Simulation summary

Pd3S (Cmcm) | DFT-r2SCAN | σ_abs/V for a small spherical nanoparticle in water at λ = 400–700 nm 21 μm²/μm³ | σ_abs/V for a small spherical nanoparticle in water at λ = 700–1350 nm 5.0 μm²/μm³
Rb₂SnCl₆ (Fm3̄m, cubic) | r2SCAN+rVV10 | electron DOS effective mass 0.48 m_e | N_C (300 K) 8.5e+18 cm^-3 | energy offset of the second conduction band from the first 3.53 eV | hole eff. mass 2.0 m_e | valence-band density-of-states effective mass 7.6 m_e | 300 K effective density of valence-band states N_V 5.3e+20 cm^-3
YGaSe₂ (R3̄m, rhombohedral) | r2SCAN+rVV10 | electron DOS effective mass 1.7 m_e | N_C (300 K) 5.5e+19 cm^-3 | energy offset of the second conduction band from the first 0.79 eV | hole eff. mass 0.22 m_e | valence-band density-of-states effective mass 0.21 m_e | 300 K effective density of valence-band states N_V 2.4e+18 cm^-3
C20H22N8Pd (P-1) | r2SCAN+rVV10 | hole eff. mass (a direction) 1.5 m_e | m_h* (⊥ ab plane) 26 m_e